Task: estimate the r2SCAN+rVV10 result for CsYMgI₆ (P312).
Answer: average Bader volume of Cs 40.7 Å³, average Bader volume of Y 15.9 Å³, average Bader volume of Mg 6.6 Å³ and average Bader volume of I 53.5 Å³

Task: estimate the DFT-r2SCAN result for Pd₆AuBi (P4/mmm).
Answer: average Bader volume of Pd 15.8 Å³, average Bader volume of Au 17.8 Å³ and average Bader volume of Bi 18.0 Å³

Task: estimate the r2SCAN+U result for EuNpO4 (C2/c).
Answer: average Bader volume of Eu 14.3 Å³, average Bader volume of Np 15.0 Å³ and average Bader volume of O 12.8 Å³

Task: estimate the r2SCAN+rVV10 result for C₁₈H₁₈O₂ (P1̄).
Answer: average Bader volume of C 9.8 Å³, average Bader volume of H 6.3 Å³ and average Bader volume of O 18.2 Å³

Task: estimate the DFT-r2SCAN result for Na2PSeS2 (C2/m).
Answer: average Bader volume of Na 9.7 Å³, average Bader volume of P 12.3 Å³, average Bader volume of Se 38.1 Å³ and average Bader volume of S 35.2 Å³

Task: estimate the DFT-r2SCAN result for Na₂Pd(SeO₄)₂ (P1̄).
Answer: average Bader volume of Na 9.0 Å³, average Bader volume of Pd 19.0 Å³, average Bader volume of Se 8.3 Å³ and average Bader volume of O 16.9 Å³

Q: What does DFT-r2SCAN give for Ba₂IrAuZn₆ (Fm3̄m)?
A: The average Bader volume of Ba is 28.6 Å³, the average Bader volume of Ir is 26.5 Å³, the average Bader volume of Au is 27.5 Å³ and the average Bader volume of Zn is 20.8 Å³.

Task: estimate the DFT-r2SCAN result for TmBe13 (Fm-3c).
Answer: average Bader volume of Tm 14.8 Å³ and average Bader volume of Be 8.9 Å³

Q: What does DFT-r2SCAN give for VCuZnAl (P4mm)?
A: The average Bader volume of V is 13.0 Å³, the average Bader volume of Cu is 14.9 Å³, the average Bader volume of Zn is 14.1 Å³ and the average Bader volume of Al is 11.7 Å³.

Task: estimate the r2SCAN+rVV10 result for SrCaMgAsP (Cmc2₁).
Answer: average Bader volume of Sr 20.8 Å³, average Bader volume of Ca 14.0 Å³, average Bader volume of Mg 6.8 Å³, average Bader volume of As 46.1 Å³ and average Bader volume of P 38.8 Å³

Q: What does DFT-r2SCAN give for VCo₅Al₄ (P4/mmm)?
A: The average Bader volume of V is 9.5 Å³, the average Bader volume of Co is 17.0 Å³ and the average Bader volume of Al is 5.3 Å³.

Task: estimate the DFT-r2SCAN result for CaY₂HfO₆ (R3).
Answer: average Bader volume of Ca 11.8 Å³, average Bader volume of Y 12.9 Å³, average Bader volume of Hf 10.3 Å³ and average Bader volume of O 15.3 Å³

Q: What does DFT-r2SCAN give for Sc₄Ge₃ (I4̄3d)?
A: The average Bader volume of Sc is 12.0 Å³ and the average Bader volume of Ge is 30.9 Å³.

Q: What does r2SCAN+rVV10 give for Cs₂CaNb₆Cl₁₈ (R3̄)?
A: The average Bader volume of Cs is 34.6 Å³, the average Bader volume of Ca is 13.4 Å³, the average Bader volume of Nb is 13.8 Å³ and the average Bader volume of Cl is 27.3 Å³.

Q: What does DFT-r2SCAN give for LuPd₂Sn (Fm3̄m)?
A: The average Bader volume of Lu is 13.6 Å³, the average Bader volume of Pd is 20.1 Å³ and the average Bader volume of Sn is 20.3 Å³.

Task: estimate the r2SCAN+rVV10 result for Te₂Se (P3̄m1).
Answer: average Bader volume of Te 28.9 Å³ and average Bader volume of Se 27.1 Å³

Q: What does r2SCAN+U give for Co3OF5 (Pm)?
A: The average Bader volume of Co is 8.8 Å³, the average Bader volume of O is 13.2 Å³ and the average Bader volume of F is 12.3 Å³.

Q: What does DFT-r2SCAN give for TaPt3 (P63/mmc)?
A: The average Bader volume of Ta is 11.8 Å³ and the average Bader volume of Pt is 16.9 Å³.

Task: estimate the DFT-r2SCAN result for Sc₆CoGa₂ (P6̄2m).
Answer: average Bader volume of Sc 14.0 Å³, average Bader volume of Co 32.3 Å³ and average Bader volume of Ga 33.6 Å³

Q: What does DFT-r2SCAN give for LiMg₃Rh₂ (P3̄m1)?
A: The average Bader volume of Li is 3.5 Å³, the average Bader volume of Mg is 6.3 Å³ and the average Bader volume of Rh is 35.2 Å³.

Task: estimate the DFT-r2SCAN result for Pd₆CuSb (C2/m).
Answer: average Bader volume of Pd 15.5 Å³, average Bader volume of Cu 11.7 Å³ and average Bader volume of Sb 16.5 Å³

Task: estimate the DFT-r2SCAN result for BaRhAg₂In₄ (R3̄m).
Answer: average Bader volume of Ba 31.1 Å³, average Bader volume of Rh 20.1 Å³, average Bader volume of Ag 23.3 Å³ and average Bader volume of In 24.2 Å³

Q: What does DFT-r2SCAN give for Nb₁₀Si₆C (P3̄1m)?
A: The average Bader volume of Nb is 14.3 Å³, the average Bader volume of Si is 17.6 Å³ and the average Bader volume of C is 11.4 Å³.

Q: What does DFT-r2SCAN give for BaCuGe₂ (R3̄m)?
A: The average Bader volume of Ba is 28.1 Å³, the average Bader volume of Cu is 16.6 Å³ and the average Bader volume of Ge is 23.4 Å³.